Calculated properties

PET-OMat-S (machine-learned potential) gives MgTi2Pd3 [P4/mmm] a frequency of the lowest Γ-point optical mode (negative values denote imaginary frequencies) of 73.46 cm^-1.
SCAN+rVV10 gives Hf2SnS6 [P-3m1] (at a pressure of 1.5 GPa) a cell volume per atom of 22 A^3/atom.
RPA@r²SCAN gives Al4N3P [Cm] a formation enthalpy of -1.2 eV/atom.
SevenNet-0 (machine-learned potential) gives K2HgSe [Fm-3m] a formation enthalpy of -0.8 eV/atom.
r2SCAN gives MgSeO4 [I-4] a formation enthalpy of -1.5 eV/atom. When MgSeO4 (phase not stated) is measured, the formation enthalpy is -968.51 kJ/mol (298 K).
HSE12s gives Rb2PdF5 [P4/mmm] (at a pressure of 7.5 GPa) a frequency of the lowest Γ-point optical mode (negative values denote imaginary frequencies) of 74.06 cm^-1.
PBEsol+DMFT predicts that ZrVNb2 [Imm2] has a maximum PM-phase persistent d-shell moment of 1.377 Bohr magnetons, a maximum equal-time d-shell moment of 2.301 Bohr magnetons and a mass enhancement m*/m of 1.723.
SevenNet-0 (machine-learned potential) gives SrAlGaTe4 [I222] a cell volume per atom of 34 A^3/atom.
HISS predicts that Zr3Sn [Pm-3m] has a calculated energy gap of 0.0 eV. Experiment gives Zr3Sn (A15, Pm-3n) a band gap of 0 eV (a metal, no gap).
rSCAN predicts that TiRuCoGa [F-43m] (at 2 GPa) has a cell volume per atom of 13 A^3/atom.
PBEsol predicts that Ag2HgSnS3Se [Cm] (uniaxial strain ∥ [010]: -1%) has a strain-induced change in total energy of 0.316 meV per atom and a uniaxial stress (tension positive) of -0.413 GPa.
r²SCAN+rVV10 gives TiNbMoZn [P4mm] a cell volume per atom of 16 A^3/atom.
PBEsol gives In2AlGa3N6 [P1] a bulk modulus of 171 GPa.
r²SCAN+SOC gives PdIn2 [I4/mcm] a cell volume per atom of 20 A^3/atom.
r2SCAN gives Hf2Sn2SeS [P4mm] a calculated energy gap of 0.0 eV.
SCAN gives Ta3W2 [R-3m] a density of states within about 0.2 eV of the Fermi energy of 0.832 states/eV per atom.